Simulation summary

formula & space group & system & method & remark & result \\
\hline
Cs2LiBiCl6 & Fm-3m & - & PBEsol & - & average volume per atom 29 Å³ per atom \\
TiNbCu6 & Pmm2 & - & PET-OMAD-S (machine-learned potential) & without LO-TO splitting & ω_max(Γ) 268 cm⁻¹ \\
Ti2MoWCN & Imm2 & - & PBE & - & average volume per atom 13 Å³ per atom \\
WMoSe2Te2 & P21/m & (001) in-plane biaxial strain of +0.8% & PBE+D3(BJ) & - & electronic DOS in a window of about ±0.4 eV centered on the Fermi energy 0.314 states/eV per atom; strain energy 1.451 meV per atom; mean biaxial stress (tension positive) 1.291 GPa \\
AuGa3 & Amm2 & - & MACE-MPA-0 (machine-learned potential) & without LO-TO splitting & ω_max(Γ) 152 cm⁻¹ \\
KLuSeTe & Pmm2 & - & PET-OMat-S (machine-learned potential) & - & formation energy from the elements -1.3 eV atom⁻¹ \\
Ta2NbC3 & Ima2 & - & WC & - & electronic DOS in a window of about ±0.4 eV centered on the Fermi energy 0.578 states/eV per atom \\
CoHg5O6 & P3m1 & - & PBE & - & net spin moment 0.3 μB/atom \\